Calculated properties

When the reaction CH₃NCC(CH₂)O* → CH₃NC* + CH₂CO* on Ni-terminated δ-Ni₂Si(100) (axes b < a < c) is calculated with RPBE//rev-vdW-DF2, the activation energy (Ea) relative to the adsorbed reactant state is 0.51 eV.